First-principles data

Calculations on Pd incorporated on the Zn sublattice in ordered Mg0.25Zn0.75Se in No. 215 (an ordered alloy) with hybrid DFT (HSE06) yield a photoluminescence linewidth at 300 K for recombination of a valence-band hole with the defect in charge state -1 of 0.28 eV.